According to ωB97X-D3(BJ), the TaBr2F3 + HF → TaBrF4 + HBr TS (protolysis, gas phase) (reaction path with spin multiplicity 1) has a length of the forming H–Br bond of 1.64 Å and a Mayer bond index for the forming H-Br bond of 0.57.